Al1 N1, Mg_Al-Sc_Al pair, spin-1/2 center with charge 0, near-Cs symmetry by r2SCAN on HSE06 geometries => sum of Al atomic spin populations -0.01 electrons, sum of Mg atomic spin populations 0.02 electrons, sum of N atomic spin populations 0.98 electrons, sum of Sc atomic spin populations 0.01 electrons
Si, Pt_Si-Hᵢ pair, most stable configuration of each charge state by HSE06 (remark: the spin is unsure) => (0/1−) level relative to the valence band maximum 0.69 eV, dε(0/-1)/dP, referenced to the VBM -4 meV/GPa, pressure coefficient of the (0/-1) transition level relative to the conduction band, as depth below the CBM -14 meV/GPa
amorphous Ga-Zn mixed oxide with a molar Ga-to-Zn ratio of 2:1, Zn atom (bonded to 3 O; 3.65 Å from the defect) at an O vacancy (charge +2; the missing O was bonded to 2 Ga and 1 Zn; nearest metals Zn at 1.8 Å, Ga at 2.1 Å, Ga at 2.6 Å, Zn at 3.0 Å and Ga at 3.3 Å) by r2SCAN (remark: such values missed their lab check; a learned potential made the glass) => electric quadrupole interaction constant C_Q(⁶⁷Zn) 48.4 MHz, asymmetry ηQ of the quadrupole coupling tensor 0.22
Si–O bond scission in SiH₂(GeH₃)-OH, a molecular model of SiGe, via acidic hydrolysis with H₃O⁺ in water, extra explicit waters: 3, etchant: 1 M, mechanism: associative by ωB97M-V/SMD//B3LYP-D4 (remark: this method missed its lab check; the change with temperature is unreliable; probably too high, as the hydronium must stay beside the bond) => Gibbs energy of activation at 80 °C taken as the largest increase from the reactants or any preceding minimum 57.3 kJ/mol, common logarithm of the transition-state theory (TST) rate per bond per second in 1 molar etchant at 80 °C 4.4, Gibbs energy of activation at 160 °C taken as the largest increase from the reactants or any preceding minimum 70.5 kJ/mol, common logarithm of the transition-state theory (TST) rate per bond per second in 1 molar etchant at 160 °C 4.5
amorphous In-Ga mixed oxide with a molar In-to-Ga ratio of 1:2, Ga atom (bonded to 4 O; 3.31 Å from the defect) at an O vacancy holding one H (charge -1; as H on metal; the missing O was bonded to 1 In and 2 Ga; nearest metals Ga at 1.5 Å, In at 1.6 Å, Ga at 2.3 Å, Ga at 3.3 Å and In at 3.4 Å) by r2SCAN (remark: not checked against measurements; a learned potential made the glass; metals trap two of the electrons, and in HSE06 such forms are almost never as stable as charge +1; without the cell's charged background, about 0.2 eV higher per unit of positive charge; with the core hole its sign may differ) => initial-state Ga 1s binding energy relative to the average for gallium in the defect-free film -0.17 eV, initial-state contribution to the Ga 1s binding energy shift, referenced to the same atom with no defect present 0.04 eV
α-cristobalite SiO2(101) with 4.9 single silanols per nm², band of the O-H stretch of weakly hydrogen-bonded OH bonded to Si (the higher in wavenumber of 2 such; 3 modes per cell) at the reacting site before the step O-H* + SiMe3Cl → O-SiMe2Cl* + CH4, 1.6 nm² cell by PBEsol (remark: not checked against measurements) => integrated IR absorption intensity per cell, polarised along the surface normal 4.5 km/mol
gas-phase abstraction Si(CH3)3(N(CH3)2) + Br → Si(CH2)(CH3)2(N(CH3)2) + HBr by ωB97M-V//ωB97X-D3(BJ) => enthalpy change of the reaction at 298 K 65.5 kJ/mol, Gibbs free energy change for the reaction at 100 °C and 1 bar 54.0 kJ/mol, Gibbs free energy change for the reaction at 200 °C and 1 bar 50.8 kJ/mol, Gibbs free energy change for the reaction at 300 °C and 1 bar 47.6 kJ/mol, Gibbs free energy change for the reaction at 400 °C and 1 bar 44.4 kJ/mol
amorphous HfO₂/amorphous In₃GaZn₂O₈ heterostructure, Hf atom (bonded to 5 O at 1.90 to 2.12 Å; 2.2 Å from the defect's centre; 1.6 Å into the amorphous HfO2 from the interface) at an O vacancy (charge +2; 0.5 Å into the amorphous In3GaZn2O8 from the interface) in a stack by PBEsol ΔSCF on HSE06 geometries (remark: atoms' shifts narrowly missed their lab check; one small model of the interface; includes a wider rearrangement of the stack; the frozen core made Hf's shifts 21% too large in test molecules) => Hf 4f core-level shift with respect to the mean binding energy in the interior of a-HfO₂ without the defect 0.23 eV, initial-state (IS) core-level shift ΔEIS of Hf 4f, with the mean binding energy inside the defect-free amorphous HfO₂ taken as zero 0.15 eV, Hf 4f binding energy shift arising from final-state effects, relative to the average line inside the amorphous HfO₂ in the absence of the defect 0.08 eV
surface reaction CH₃C(CH)NC(CH₂)NC(CH₂)CH₃* → CH₃C(CH)NC(CH₂)NC(CH₂)CH₂* + H* over η2-CuAl(001) (Al/Cu termination, b < c < a setting) by rev-vdW-DF2 => stretched C-H bond length in the TS geometry (bond breaking) 1.95 Å, imaginary frequency of the transition state (magnitude, rigid slab) 244 cm⁻¹, net atomic Bader charges summed over the adsorbate in the transition state -2.66 e, zero-point energy correction to the forward activation energy -0.17 eV
an As vacancy near the interface of pseudomorphic In0.5Al0.5As on In0.5Ga0.5As(001), 9.5 Å into the In0.5Ga0.5As from interface 2, at a site bonded to 2 Ga + 2 In by TASK (remark: one site in one model; one charge is only metastable; the same calculation in HSE06 missed its lab check) => E(+3/+2) − EV, with EV of In₀.₅Ga₀.₅As -0.26 eV, E(+3/+1) − EV, with EV of In₀.₅Ga₀.₅As -0.52 eV, E(+2/+1) − EV, with EV of In₀.₅Ga₀.₅As -0.78 eV
antipolar Pbca phase of Hf₀.₅Zr₀.₅O₂ with Al and W substituted on 6.25% and 3.12% of the cation sites, respectively, relaxed lattice parameters and positions (zero stress), one Zr₁₅Hf₁₄Al₂WO₆₄ SQS, no configurational averaging by r2SCAN (remark: not checked against measurements) => relative energy (polar Pca2_1 phase = 0) 9.3 meV per formula unit
F/4H-SiC(11-20) at 11.2 F per nm², starting from the bare surface, lateral cell area of 1.07 nm² by r2SCAN+rVV10 (remark: a rebuilt layer, which a real surface needn't reach; this method missed its lab check on level shifts) => valence-band maximum (VBM) of the upper half-slab on the absolute vacuum scale -6.53 eV, CBM of the slab's upper half vs. vacuum -5.40 eV
amorphous indium gallium zinc oxide with an atomic ratio of In:Ga:Zn = 3:2:1, O atom (bonded to 1 In and 2 Ga; to 2 In and 2 Ga without the defect; 3.04 Å from the defect) at an O vacancy holding one H (charge -1; as H on metal; the missing O was bonded to 1 In, 1 Ga and 1 Zn; nearest metals In at 1.7 Å, Ga at 1.8 Å, Ga at 2.7 Å, Ga at 3.1 Å and In at 3.7 Å) by r2SCAN (remark: such values missed their lab check; a learned potential made the glass; metals trap two of the electrons, and in HSE06 such forms are almost never as stable as charge +1; includes a lasting rearrangement of the glass) => ¹⁷O quadrupole coupling C_Q (eQV_zz/h) 4.83 MHz, asymmetry ηQ of the quadrupole coupling tensor 0.38
anatase TiO₂, N_O-N_O pair, charge -1, spin 1/2, about C1 symmetry, nucleus: N with 3 Ti at 1.96 to 2.05 Å, part of the defect and with the most spin by HSE06 (remark: this charge is never the stable one) => nitrogen-14 hyperfine interaction tensor eigenvalue closest to zero -13.7 MHz, intermediate-magnitude principal value of the ¹⁴N hyperfine tensor -14.2 MHz, largest-magnitude principal component of the nitrogen-14 hyperfine interaction 87.6 MHz, core spin-polarisation contribution to the ¹⁴N Fermi contact term -35.9 MHz
amorphous In-Zn mixed oxide with a molar In-to-Zn ratio of 5:1, In atom (bonded to 6 O at 2.08 to 2.31 Å), melt-quench model no. 6, without defects by r2SCAN with semicore states (remark: such values missed their lab check, which had only other elements; a learned potential made the glass) => ¹¹⁵In NQCC (C_Q) -298 MHz
monoclinic HfO2 (space group P21/c), Au on Hf's site, charge -3, Au relaxed off the site, like an interstitial beside a vacancy, no free-carrier scattering, 1e20 defects/cm³, averaged over directions by PBEsol (partly with r2SCAN force constants) + T-matrix and Boltzmann transport (remark: the same calculation in r2SCAN missed its lab check on dopants that give free carriers; the defect's scattering is probably a little low; the host's anharmonic force constants fit less well than usual) => decrease in the lattice contribution to the thermal conductivity at room temperature 39 %, Δ(1/κ) at room temperature 50 m K/kW